Formula  Space group  System  Theory  Remark  Surface energy [J/m2]
(310) antiperovskite PtCu$_3$N surface  -  -  r2SCAN meta-GGA  -  1.58
(110) ordered Sc$_{0.25}$Ga$_{0.75}$N surface  Pmn2$_1$  -  r2SCAN meta-GGA  -  1.77
(001) BiPd$_2$RhTe$_2$ surface  Pnma  -  DFT (PBEsol)  -  0.68
(001) Ti$_2$ReBe surface  P4/mmm  -  r2SCAN meta-GGA  -  2.25
(001) Ni$_3$IrAs$_4$S$_4$ surface  P1  without spin polarization  r2SCAN meta-GGA  -  0.61
(131) Sn$_2$GeO$_6$ surface  Pbcn  -  r2SCAN+rVV10  -  1.65
(10-14) Zr$_2$Fe$_3$Co surface  R-3m  -  r2SCAN meta-GGA  -  2.45
(001) NiPd$_4$Al surface  Cmmm  -  r2SCAN meta-GGA  -  1.74
(100) Ir$_2$Ga surface  Pm  -  r2SCAN meta-GGA  -  1.92
LaAl3C3  Pnma  (011) surface  r2SCAN meta-GGA  -  1.23
(0001) Ti$_2$Au$_2$N surface  P-3m1  -  r2SCAN meta-GGA  -  0.98
Li2CuAl3Ge6N12  Pc  (120) surface  r2SCAN meta-GGA  may be polar  1.97
NaBa2Y3Ag3Te9  Cmcm  (011) surface  r2SCAN meta-GGA  -  0.33
(011) ordered Na$_{0.5}$Li$_{0.5}$SnN surface  Pmn2$_1$  -  r2SCAN+rVV10  may be polar  0.83
(001) RbKPbSnBr$_2$Cl$_4$ surface  P-1  -  r2SCAN+rVV10  -  0.21
(110) Hf$_2$RePt surface  Fm-3m  -  r2SCAN meta-GGA  -  2.02
(201) Sc$_2$Rh$_3$Ga$_9$ surface  C2/c  -  r2SCAN meta-GGA  -  1.49
(20-21) YGa$_3$Te$_6$ surface  P-31c  -  r2SCAN+rVV10  -  0.36
(001) KHf$_2$TiN$_4$ surface  Pm  -  r2SCAN meta-GGA  -  0.46
(001) Ba$_2$ZnSe$_3$ surface  Pnma  -  r2SCAN+rVV10  -  0.56
(112) Mg$_{10}$Ni$_3$O$_{16}$ surface  Cm  without spin polarization  r2SCAN meta-GGA  may be polar  1.55
(110) ordered Mg$_{0.75}$Zn$_{1.25}$PtO$_4$ surface  Cm  -  r2SCAN meta-GGA  -  1.58
(101) LaY(BO$_3$)$_2$ surface  Pmc2$_1$  -  r2SCAN meta-GGA  -  1.11
(331) pyrochlore yttrium hafnate surface  -  -  r2SCAN+rVV10  -  1.50